{"compound": "Li2MoO6Ti", "space_group": "R3", "method": "DFT (PBEsol)", "directionally averaged hole effective mass (harmonic mean) [mₑ]": 1.863}
{"compound": "Li5NaSb2", "space_group": "P3m1", "method": "DFT (LDA)", "directionally averaged hole effective mass (harmonic mean) [mₑ]": 0.447, "G_Hill [GPa]": 23.47, "VRH-averaged elastic modulus E [GPa]": 55.67, "highest Γ-point phonon frequency of the simulation cell [1/cm]": 410.4, "energy of mixing ΔE_mix (reference states: Na3Sb and Li3Sb, both in space group P63/mmc) [meV per atom]": 14.97, "ν (Hill average)": 0.186}
{"compound": "BiSbSe3", "space_group": "R3m", "method": "r2SCAN+D3(BJ)", "directionally averaged hole effective mass (harmonic mean) [mₑ]": 0.240}
{"compound": "KNaTeO3", "space_group": "P3", "method": "DFT (LDA)", "directionally averaged hole effective mass (harmonic mean) [mₑ]": 1.898}
{"compound": "yttrium monoaluminate", "space_group": "P3m1", "method": "RPBE", "directionally averaged hole effective mass (harmonic mean) [mₑ]": 1.342}
{"compound": "KO3Cl phase II", "space_group": "R3m", "method": "DFT (PBEsol)", "remark": "doubtful: two programs disagree under PBEsol", "directionally averaged hole effective mass (harmonic mean) [mₑ]": 2.457}
{"compound": "Al2GaInSb4", "space_group": "Cm", "method": "DFT (PBEsol)", "directionally averaged hole effective mass (harmonic mean) [mₑ]": 0.080, "G_Hill [GPa]": 26.94, "VRH-averaged elastic modulus E [GPa]": 68.60, "ν (Hill average)": 0.273, "HV (empirical estimate) [GPa]": 4.067}
{"compound": "CdHgMgTe3", "space_group": "Imm2", "method": "GLLB-SC", "directionally averaged hole effective mass (harmonic mean) [mₑ]": 0.238}
{"compound": "BiSbSeTe2", "space_group": "Pm", "system": "nanosheet, layer count 1", "method": "rev-vdW-DF2", "remark": "doubtful", "directionally averaged hole effective mass (harmonic mean) [mₑ]": 0.445}
{"compound": "MgSe2Zn", "space_group": "P3m1", "method": "DFT (PBE)", "directionally averaged hole effective mass (harmonic mean) [mₑ]": 0.355}
{"compound": "Al3As3GaN", "space_group": "Cm", "method": "DFT (PBE)", "directionally averaged hole effective mass (harmonic mean) [mₑ]": 0.223, "energy of mixing ΔE_mix (reference states: Ga4NAs3 and Al4NAs3, both in space group I-42m) [meV per atom]": -1.797}
{"compound": "2H-SnS2", "space_group": "P-3m1", "method": "revPBE+D3(BJ)", "directionally averaged hole effective mass (harmonic mean) [mₑ]": 0.527}